Computed values

DFT (r2SCAN) predicts that NiCu3 (Pm-3m) (cell parameters taken from PtCu3) has a calculated electronic band gap of 0.00 eV. In the lab, unstrained Cu0.75Ni0.25 (alloy, Fm-3m) shows a band gap of 0 eV (metallic, no gap).